First-principles data

* the aqueous cleavage of the Si-O bond of Si(OSiH3)3-OSiH3 (a cluster model of SiO2) by HF, 3 further explicit waters, etchant at 1 mol/L, associative path: B3LYP-D4/C-PCM (remark: this method missed its lab check) free-energy increase ΔG at 25 °C between the two states identified by ωB97M-V as setting the barrier 78.8 kJ/mol
* cubic diamond (C), point defect Crᵢ: r²SCAN with HSE06 band edges (remark: a lower state may be missing; a charge may not be stable) lowest stable charge state -2 e
* gas-phase dissociative ionization e⁻ + TeCl(OEt) → TeCl⁺ + OEt + 2 e⁻: PBE0-D3(BJ)//ωB97X-D3(BJ) (remark: not checked against measurements; a structure keeps a stray imaginary mode) E_th (thermochemical, 0 K) 10.90 eV
* reduced-density amorphous InGaZnO₄ (ρ = 5.24 g cm⁻³), In atom (bonded to 6 O; 3.58 Å from the defect) at an O vacancy holding one H (charge -1; as H on metal; the missing O was bonded to 1 In, 1 Ga and 1 Zn; nearest metals Ga at 1.7 Å, Zn at 1.9 Å, Zn at 2.9 Å, In at 3.2 Å and In at 3.6 Å): LAK on r²SCAN geometries (remark: such values missed their lab check, which had only other elements; a learned potential made the glass; it may ionize in a larger cell; metals trap two of the electrons, and in HSE06 such forms are almost never as stable as charge +1; the sign means little, as η is near 1) indium-115 quadrupolar coupling C_Q -179 MHz
* c-Si, Hᵢ-Cᵢ complex, net spin moment: 1 μB for charge 0, 0 μB for charge -1: r2SCAN (remark: one charge would lose its carrier to a band; such barriers missed their lab check, and real ones can be far lower) classical electron capture barrier at charge 0 from the configuration coordinate diagram 0.06 eV, activation barrier for capture of an electron at charge 0, Marcus model 0.06 eV, nonradiative hole capture barrier in the Marcus approximation, charge state -1 before capture 0.76 eV
* the gas-phase dissociative ionization e⁻ + SbFCl2 → SbCl2 + F⁺ + 2 e⁻: CCSD(T)//ωB97X-D3(BJ) (remark: not checked against measurements) E_th (thermochemical, 0 K) 22.02 eV
* an adlayer of OH on Sc/Si-terminated ScSi(010) (axes c < a < b), 1.16 nm² cell: rev-vdW-DF2 (remark: not checked against measurements; the surface itself rearranges; may be far too high, as forms that rebuild the surface were set aside) E_f per adsorbate at 14.6 nm⁻² (average, referenced to H₂O(g) and H₂(g)) -1.38 eV, E_f per adsorbate at 15.5 nm⁻² (average, referenced to H₂O(g) and H₂(g)) -1.29 eV
* CH₃CH(CH₃)O ligand detachment from Ti(CH₃CH(CH₃)O)(NH₃)* to give Ti(NH₃)* and CH₃CH(CH₃)O* on the N/Ti termination of TiN(100): RPBE//rev-vdW-DF2 (remark: the top lies below the separated reactants or products) activation energy (E_a) relative to the adsorbed reactant state 1.02 eV